DFT results

Task: estimate the r2SCAN meta-GGA result for AuCrSnSe3 in Cmcm, No. 63.
Answer: average phonon frequency of the Au atoms 73 cm-1, average phonon frequency of the Cr atoms 194 cm-1, average phonon frequency of the Sn atoms 95 cm-1 and average phonon frequency of the Se atoms 146 cm-1

Task: estimate the r2SCAN meta-GGA result for Cu2MnGeTe2S2 in C2, No. 5.
Answer: average phonon frequency of the Cu atoms 117 cm-1, average phonon frequency of the Mn atoms 151 cm-1, average phonon frequency of the Ge atoms 184 cm-1, average phonon frequency of the Te atoms 114 cm-1 and average phonon frequency of the S atoms 255 cm-1